DFT results

| formula | case | functional | mean bond length ⟨r⟩ of the stretching bonds [Å] |
|---|---|---|---|
| hydroxylated α-cristobalite SiO2(101) (single silanols, 4.9 OH/nm²) | band of the O-H stretch of hydrogen-bonded OH bonded to Si (mixed with the O-H stretch of hydrogen-bonded OH bonded to Ge; the lower in wavenumber of 2 such; one mode per cell) at the reacting site before the step Ge-O-H* + Hf(NMe2)4 → Ge-O-Hf(NMe2)3* + HNMe2 (earlier: GeCl4 binds at O-H and loses Cl as HCl, then H2O replaces the grafted group's Cl with OH, releasing HCl (three times)), 1.6 nm² cell | DFT (PBEsol) | 1.006 |